PBEsol predicts that Co substituting for Ti in Ruddlesden-Popper Sr2TiO4 in I4/mmm (1 in 5) has a net spin magnetisation per cell of 1 Bohr magnetons and a largest local magnetic moment (spin contribution) of 0.710 Bohr magnetons.
PBEsol predicts that Ca substituting for Ba (8-fold site) in Ba6Ni5O15 in R32 (1 in 6) has a net spin magnetisation per cell of 2.002 Bohr magnetons and a largest local magnetic moment (spin contribution) of 1.498 Bohr magnetons.
PBEsol gives Sn substituting for Al in LuAlB2O6 in R-3 (1 in 4) a net spin magnetisation per cell of 0.998 Bohr magnetons and a largest local magnetic moment (spin contribution) of 0.252 Bohr magnetons.
PBEsol predicts that neutral antisite ruthenium on the tellurium sublattice (RuTe) in cubic RuSeTe in No. 198 (24-atom simulation cell) has a net spin magnetisation per cell of 1.985 Bohr magnetons and a largest local magnetic moment (spin contribution) of 0.946 Bohr magnetons.
HSE06 predicts that Ge substituting for Ga (site 4 of 6) in Ga3P2As in P3m1 (1 in 18) (remark: doubtful) has a net spin magnetisation per cell of 1 Bohr magnetons.
PBEsol predicts that Sb substituting for Mg in Mg4P6N12S in I-43m (1 in 8) has a net spin magnetisation per cell of 1 Bohr magnetons and a largest local magnetic moment (spin contribution) of 0.263 Bohr magnetons.
LDA (VWN) predicts that a neutral Li interstitial in YF3 in P-3c1 (24-atom cell) has a net spin magnetisation per cell of 1 Bohr magnetons and a largest local magnetic moment (spin contribution) of 0.163 Bohr magnetons.
r2SCAN+rVV10 predicts that a selenium-for-gallium substitution (SeGa) in tetragonal Ga2S2Te in No. 109 (on 1 of 12 sublattice sites) has a net spin magnetisation per cell of 1 Bohr magnetons and a largest local magnetic moment (spin contribution) of 0.255 Bohr magnetons.
MVS predicts that Ga substituting for V in MoVSe2Te2 in P-6m2 (1 in 4) (remark: doubtful) has a net spin magnetisation per cell of 3.157 Bohr magnetons.
PBEsol gives a sulfur-for-chlorine substitution (SCl) in tetragonal Cs2AgAuCl2Br4 in No. 139 (on 1 of 8 sublattice sites) (remark: doubtful: the moment doesn't fit the electron count, so bands are partly filled on this k-mesh) a net spin magnetisation per cell of 0.500 Bohr magnetons and a largest local magnetic moment (spin contribution) of 0.346 Bohr magnetons.
r2SCAN gives Fe substituting for Mn (site 2 of 2) in Rb2Mn3O4 in P-1 (1 in 12) (remark: not the ground state) a net spin magnetisation per cell of 59 Bohr magnetons and a largest local magnetic moment (spin contribution) of 4.183 Bohr magnetons.
LDA predicts that Ba substituting for Y (site 1 of 2) in hexagonal YGaO3 in P63cm (1 in 6) has a net spin magnetisation per cell of 1 Bohr magnetons and a largest local magnetic moment (spin contribution) of 0.259 Bohr magnetons.
PBEsol gives a neutral As vacancy in UAsS in P4/nmm (24-atom cell) (remark: doubtful) a net spin magnetisation per cell of 17.57 Bohr magnetons.
PBEsol gives a tungsten-for-silver substitution (WAg) (5-fold site) in tetragonal Ag6GeSO8 in No. 141 (on 1 of 12 sublattice sites) (remark: doubtful: the moment doesn't fit the electron count, so bands are partly filled on this k-mesh) a net spin magnetisation per cell of 1.148 Bohr magnetons and a largest local magnetic moment (spin contribution) of 0.315 Bohr magnetons.
sX-LDA predicts that a palladium-for-nickel substitution (PdNi) in cubic Fe3NiN in No. 221 (on 1 of 8 sublattice sites) (remark: doubtful: the cells may be in different spin or electronic states, so their differences needn't come from the stated change) has a net spin magnetisation per cell of 91.57 Bohr magnetons and a largest local magnetic moment (spin contribution) of 3.722 Bohr magnetons.
PBEsol predicts that a neutral Ni-on-Co antisite (next to 6 Co, 1 Mo, 2 Ni and 3 Ti) in Ti2MoCo6Ni3 in R3m (36-atom cell) (remark: doubtful) has a net spin magnetisation per cell of 1.659 Bohr magnetons.